{"compound": "single W_Si defect 1.9 Å beneath the Si-terminated PtSi(011) surface", "system": "b < a < c setting", "method": "r²SCAN+rVV10 on rescaled rev-vdW-DF2 geometries", "remark": "the same calculation in rev-vdW-DF2 missed its lab check on pure metals", "W_Si defect formation energy with chemical potentials from solid W and solid Si [eV]": 3.23, "energy of the impurity at this site relative to the same kind of site 5.1 Å deep (negative means more stable here) [eV]": -0.59}
{"compound": "ZrO2 (polar orthorhombic Pca2₁) doped with La on 12.5% of the cation sublattice and charge-balanced by vacancies on 3.12% of O sites", "system": "(111) film, in-plane biaxial strain 0%, a single quasi-random Zr28La4O62 configuration", "method": "r²SCAN+rVV10", "remark": "not checked against measurements; the polar phase is strongly distorted", "mean strain-clamped static permittivity, electronic plus ionic": 29.7, "out-of-plane static relative permittivity of the film, strain-clamped": 26.8, "average high-frequency dielectric constant ε∞": 4.94, "static dielectric constant for E ∥ a (long axis), clamped cell": 23.9, "εb at fixed strain (static)": 30.7, "polar-axis (c) static dielectric constant, strain-clamped": 34.6}
{"compound": "sinoite (Si2N2O)", "system": "diffusion of interstitial La, path: the lowest for long-range travel along one line, charge +3", "method": "DFT-PBEsol", "remark": "not checked against measurements", "activation barrier for hopping [eV]": 1.57, "migration volume (positive if pressure raises the barrier) [Å³]": -0.2, "dE_m/dε for in-plane biaxial strain, (001) plane (ε > 0 in tension) [meV/%]": -25, "strain coefficient of the migration energy under uniaxial tension along [100] [meV/%]": 15}
{"compound": "the reaction Al(CH3)2Cl2* + RhCl2* → Al(CH3)Cl2* + Rh(CH3)Cl2* on Al/Rh-terminated RhAl(110)", "method": "RPBE//rev-vdW-DF2", "remark": "a lower path, on which other bonds change too, may exist", "E_act vs. separately adsorbed reactants [eV]": 1.23}
{"compound": "amorphous multicomponent oxide with In, Ga and Zn cations in a mole ratio of 1:1:2", "system": "Ga atom (neighbours O at 1.83, 1.91, 1.99, 2.03 and 2.20 Å; nearest metal Zn at 2.98 Å; 2.49 Å from the defect) at an O vacancy (charge +2; the missing O was bonded to 1 In, 1 Ga and 2 Zn; nearest metals Zn at 1.7 Å, In at 2.3 Å, Ga at 2.5 Å, Zn at 3.1 Å and Zn at 3.3 Å)", "method": "DFT (r2SCAN)", "remark": "such values missed their lab check; a learned potential made the glass; includes a lasting rearrangement of the glass", "gallium-71 quadrupolar coupling C_Q [MHz]": -26.9, "asymmetry parameter η of the electric field gradient tensor": 0.34}
{"compound": "monoclinic Ga2O3", "system": "atom: O with 3 Ga at 1.84 to 1.94 Å, the lower in binding energy of 2 such", "method": "r²SCAN ΔSCF", "remark": "such values missed their lab check", "ΔEB(O 1s) relative to the perfect-crystal O site average [eV]": -0.22}
{"compound": "amorphous multicomponent oxide with In, Ga and Zn cations in a mole ratio of 2:1:1", "system": "O atom (bonded to 1 In, 1 Ga and 1 Zn at 1.82 to 2.18 Å), quenched structure 1, no defects", "method": "HSE06 on r²SCAN geometries", "remark": "such values missed their lab check; a learned potential made the glass", "C_Q (e²qQ/h) of ¹⁷O [MHz]": 5.04}
{"compound": "baddeleyite-type HfO2", "system": "complex formed by a vacant Hf site and F incorporated on the O sublattice, lowest-energy configuration for each charge state", "method": "DFT (r2SCAN)", "remark": "not checked against measurements", "minimum eigenvalue of the elastic dipole tensor P(q = -3), electron chemical potential at the VBM (positive for a defect that expands the host) [eV]": 3.6, "middle eigenvalue of the elastic dipole tensor, charge state -3, EF at the valence band maximum (positive for lattice expansion) [eV]": 5.6, "largest principal value of the elastic dipole tensor in charge state -3 with the Fermi level at the VBM (positive for lattice expansion) [eV]": 17.4}